crystal & case & method & E − E(P3m1) [meV atom⁻¹] \\
\hline
4H-carborundum & initial symmetry P63mc, configuration 2 & r2SCAN & -0.12 \\